First-principles data

crystal	space group	system	functional	remark	result
carborundum	F-43m	substitutional V on the Si site at the Si-core 90° Shockley partial, Burgers vector 1/6⟨112⟩, line along ⟨110⟩, glide plane (111), core structure: glide set, with the double-period reconstruction, one defect per 12.3 Å of line	HSE06 on r2SCAN geometries	the same calculation in r2SCAN missed its lab check in Si	segregation energy from the bulk (charge state +1) to the dislocation core (charge state 0), Fermi level at mid-gap, sign chosen so that positive means attraction 0.77 eV; defect–dislocation binding energy for q = +1, positive for attraction 0.61 eV; defect–dislocation binding energy for q = 0, positive for attraction 0.82 eV
GaAs	F-43m	Sn on Ga's site at the As core of the 90° Shockley partial, Burgers vector 1/6⟨112⟩, line along ⟨110⟩, glide plane (111), core structure: glide set, with the double-period reconstruction, one defect per 16.0 Å of line	r²SCAN	this method missed its lab check in Si; includes the potential of a charged line, which depends on the cell	E_b to the dislocation (E_b > 0 attractive), E_F − E_VBM = 0.2 eV -0.07 eV; E_b to the dislocation (E_b > 0 attractive), E_F − E_VBM = 0.82 eV 1.31 eV
boron monoarsenide	F-43m	Fe substituting for B at the As core of a 30° Shockley partial, Burgers vector 1/6⟨112⟩, line along ⟨110⟩, glide plane (111), core structure: glide set, with its core atoms paired along the line, one defect per 13.5 Å of line	r²SCAN	this method missed its lab check in Si; the core shifts or is rebuilt, so it depends on the defects' spacing; includes the potential of a charged line, which depends on the cell	defect–dislocation binding energy for q = -1, positive for attraction 1.60 eV; defect–dislocation binding energy for q = -2, positive for attraction 2.36 eV
zinc monosulfide	F-43m	S_Zn at the Zn core of the 30° Shockley partial dislocation, Burgers vector 1/6⟨112⟩, line along ⟨110⟩, glide plane (111), core structure: glide set, unreconstructed, one defect per 15.2 Å of line	HSE06 on r2SCAN geometries	the same calculation in r2SCAN missed its lab check in Si; includes the potential of a charged line, which depends on the cell	E_b to the dislocation (E_b > 0 attractive), E_F − E_VBM = 1.05 eV 1.66 eV; E_b to the dislocation (E_b > 0 attractive), E_F − E_VBM = 2.42 eV 3.41 eV
germanium	Fd-3m	B interstitial at the 90° Shockley partial dislocation, Burgers vector 1/6⟨112⟩, line along ⟨110⟩, glide plane (111), core structure: glide set, with the double-period reconstruction, one defect per 16.1 Å of line	r²SCAN	this method missed its lab check in Si; the core shifts or is rebuilt, so it depends on the defects' spacing	E_b to the dislocation (E_b > 0 attractive), E_F − E_VBM = 0.02 eV 2.14 eV; E_b to the dislocation (E_b > 0 attractive), E_F − E_VBM = 0.24 eV 2.58 eV
gallium monophosphide	F-43m	Ni substituting for Ga at an undissociated screw dislocation, Burgers vector 1/2⟨110⟩, line along ⟨110⟩, core structure: glide set, reconstructed with a double period, one defect per 15.4 Å of line	HSE06 on r2SCAN geometries	the same calculation in r2SCAN missed its lab check in Si	E_b to the dislocation (E_b > 0 attractive), E_F − E_VBM = 0.4 eV 1.09 eV; E_b to the dislocation (E_b > 0 attractive), E_F − E_VBM = 1.74 eV 0.76 eV
aluminium antimonide	F-43m	Cd_Al at the Al core of the 90° Shockley partial dislocation, Burgers vector 1/6⟨112⟩, line along ⟨110⟩, glide plane (111), core structure: glide set, with the double-period reconstruction, one defect per 17.5 Å of line	dielectric-dependent r2SCAN hybrid on r2SCAN geometries	the same calculation in r2SCAN missed its lab check in Si; includes the potential of a charged line, which depends on the cell	defect–dislocation binding energy for q = -1, positive for attraction 0.07 eV
Si	Fd-3m	Ga on Si's site at the perfect 60° dislocation, Burgers vector 1/2⟨110⟩, line along ⟨110⟩, glide plane (111), core structure: glide set, with a 5/7 ring and its core atoms paired along the line, one defect per 15.4 Å of line	r²SCAN	this method missed its lab check	E_b to the dislocation (E_b > 0 attractive), E_F − E_VBM = 0.21 eV 0.61 eV; E_b to the dislocation (E_b > 0 attractive), E_F − E_VBM = 0.34 eV 0.61 eV
indium monophosphide	F-43m	V_P defect at the pure-edge Lomer dislocation with P core, Burgers vector 1/2⟨110⟩, line along ⟨110⟩, glide plane (001), core structure: 5/7 ring, one defect per 16.7 Å of line	HSE06 on r2SCAN geometries	the same calculation in r2SCAN missed its lab check in Si; includes the potential of a charged line, which depends on the cell; the crystal between the cell's cores is strongly sheared	E_b to the dislocation (E_b > 0 attractive), E_F − E_VBM = 0.44 eV 1.24 eV; E_b to the dislocation (E_b > 0 attractive), E_F − E_VBM = 0.91 eV 1.24 eV